Calculated properties

At the PBEsol level, bismuth indium gallium oxide (Bi4In8Ga4O21) (Cm) (wavelength: 633, thickness: 10) shows a smallest principal value of ħω_p of 0.17 eV, a principal plasma energy ratio ħω_p,mid/ħω_p,max of 1, a photon-energy span of the optically clear window above the lowest-lying plasmon mode of 0.19 eV, a reflectance R at λ = 633 nm of 11 %, a plasmonic quality factor −ε1/ε2 at 633 nm of 0.00 and a lightness L* of 51.